PBEsol gives a neutral vacant silicon site (site 2 of 13) in Ge1 Si13 (R3m) (42-site supercell) an average displacement of first-nearest-neighbor atoms away from the defect site of -0.483 angstrom and a maximum displacement of a host atom from its unrelaxed position of 1.127 angstrom. r2SCAN gives neutral antisite arsenic on the aluminum sublattice (site 1 of 2) in Al2 As5 Ga4 P1 (P1) (24-site supercell) an average displacement of first-nearest-neighbor atoms away from the defect site of 0.132 angstrom and a maximum displacement of a host atom from its unrelaxed position of 0.194 angstrom. r2SCAN gives a neutral Zn-on-Mg antisite (12-fold site) in Mg2ScZn (P4mm) (32-atom cell) an average displacement of first-nearest-neighbor atoms away from the defect site of -0.052 angstrom and a maximum displacement of a host atom from its unrelaxed position of 0.069 angstrom. r2SCAN predicts that a neutral vacant iridium site (site 3 of 4) in Ir9 Ta2 Zr1 (P4/mmm) (24-site supercell) has an average displacement of first-nearest-neighbor atoms away from the defect site of -0.027 angstrom and a maximum displacement of a host atom from its unrelaxed position of 0.049 angstrom. r2SCAN gives a neutral vacant cadmium site (site 2 of 4) in ordered Cd0.5Zn0.5O (Cm) (32-site supercell) an average displacement of first-nearest-neighbor atoms away from the defect site of 0.083 angstrom and a maximum displacement of a host atom from its unrelaxed position of 0.128 angstrom. r2SCAN gives a neutral vacant carbon site in C1 Ca2 Ga1 Ni2 (Immm) (24-site supercell) an average displacement of first-nearest-neighbor atoms away from the defect site of -0.027 angstrom and a maximum displacement of a host atom from its unrelaxed position of 0.027 angstrom. r2SCAN gives a neutral vacant cadmium site (site 4 of 6) in Cd6 S4 Se1 Te1 (P3m1) (36-site supercell) an average displacement of first-nearest-neighbor atoms away from the defect site of -0.183 angstrom and a maximum displacement of a host atom from its unrelaxed position of 0.256 angstrom. HSE06 predicts that a neutral vacant lead site in O6 Pb1 Sr1 Ti2 (C2/m) (40-site supercell) has an average displacement of first-nearest-neighbor atoms away from the defect site of 0.223 angstrom and a maximum displacement of a host atom from its unrelaxed position of 0.519 angstrom. r2SCAN predicts that a neutral Mg vacancy in Sr2MgZnBi4 (C2) (32-atom cell) has an average displacement of first-nearest-neighbor atoms away from the defect site of -0.090 angstrom and a maximum displacement of a host atom from its unrelaxed position of 0.218 angstrom. r²SCAN+D3(BJ) gives a neutral vacant hafnium site (site 2 of 4) in ordered Hf0.8Zr0.2S1.8Se0.2 (P3m1) (60-site supercell) (remark: doubtful: the cell, or its vacuum, may be too small for this result) an average displacement of first-nearest-neighbor atoms away from the defect site of 0.221 angstrom and a maximum displacement of a host atom from its unrelaxed position of 0.995 angstrom. r2SCAN gives a neutral Ir-on-Rh antisite in Ir2Rh (P4/mmm) (54-atom cell) an average displacement of first-nearest-neighbor atoms away from the defect site of -0.004 angstrom and a maximum displacement of a host atom from its unrelaxed position of 0.006 angstrom. r2SCAN gives a neutral Ni vacancy in MoNi3 (Pm-3n) (32-atom cell) an average displacement of first-nearest-neighbor atoms away from the defect site of -0.028 angstrom and a maximum displacement of a host atom from its unrelaxed position of 0.145 angstrom. r2SCAN predicts that neutral antisite magnesium on the copper sublattice (next to 2 Cu and 8 Zn) in Cu3 Mg1 Zn9 (P-1) (26-site supercell) has an average displacement of first-nearest-neighbor atoms away from the defect site of 0.082 angstrom and a maximum displacement of a host atom from its unrelaxed position of 0.139 angstrom. r2SCAN predicts that a neutral Ni-on-Ga antisite (next to 3 Ni and 3 Pd) in La2Pd3NiGa2 (P3m1) (32-atom cell) has an average displacement of first-nearest-neighbor atoms away from the defect site of -0.029 angstrom and a maximum displacement of a host atom from its unrelaxed position of 0.081 angstrom. r2SCAN gives a neutral vacant scandium site in Al1 Mg1 O4 Sc1 (Imma) (28-site supercell) an average displacement of first-nearest-neighbor atoms away from the defect site of 0.112 angstrom and a maximum displacement of a host atom from its unrelaxed position of 0.150 angstrom. r2SCAN gives a neutral vacant tellurium site (site 1 of 2) in As1 Ge3 La8 Te4 (R-3m) (32-site supercell) an average displacement of first-nearest-neighbor atoms away from the defect site of -0.003 angstrom and a maximum displacement of a host atom from its unrelaxed position of 0.056 angstrom. r2SCAN predicts that a neutral S vacancy in Sn4S3Se4Te (R3m) (24-atom cell) has an average displacement of first-nearest-neighbor atoms away from the defect site of 0.110 angstrom and a maximum displacement of a host atom from its unrelaxed position of 0.539 angstrom. r2SCAN predicts that a neutral vacant indium site (site 2 of 4) in Al1 As1 In2 Sb2 (Pm) (24-site supercell) has an average displacement of first-nearest-neighbor atoms away from the defect site of -0.289 angstrom and a maximum displacement of a host atom from its unrelaxed position of 0.572 angstrom. r2SCAN predicts that a neutral V vacancy (site 2 of 2) in V4Mo3 (R-3m) (28-atom cell) has an average displacement of first-nearest-neighbor atoms away from the defect site of -0.020 angstrom and a maximum displacement of a host atom from its unrelaxed position of 0.099 angstrom. r2SCAN predicts that neutral antisite aluminum on the arsenic sublattice (next to 3 Al and 1 In) in ordered In0.25Al0.75As0.75Sb0.25 (Amm2) (32-site supercell) has an average displacement of first-nearest-neighbor atoms away from the defect site of 0.073 angstrom and a maximum displacement of a host atom from its unrelaxed position of 0.185 angstrom. r2SCAN predicts that neutral antisite gallium on the platinum sublattice in Ga2 Pt2 Rh1 (P-3m1) (45-site supercell) has an average displacement of first-nearest-neighbor atoms away from the defect site of 0.003 angstrom and a maximum displacement of a host atom from its unrelaxed position of 0.136 angstrom. r2SCAN predicts that a neutral vacant tin site in Ag1 Pd5 Sn3 (P6_3/mcm) (36-site supercell) has an average displacement of first-nearest-neighbor atoms away from the defect site of -0.174 angstrom and a maximum displacement of a host atom from its unrelaxed position of 1.373 angstrom. PBEsol predicts that a neutral Al vacancy (site 4 of 4) in In2Al4PSb5 (P1) (24-atom cell) has an average displacement of first-nearest-neighbor atoms away from the defect site of -0.220 angstrom and a maximum displacement of a host atom from its unrelaxed position of 0.296 angstrom. r2SCAN gives a neutral In vacancy (site 7 of 7) in In7AlP4As4 (Pm) (32-atom cell) an average displacement of first-nearest-neighbor atoms away from the defect site of -0.041 angstrom and a maximum displacement of a host atom from its unrelaxed position of 0.515 angstrom.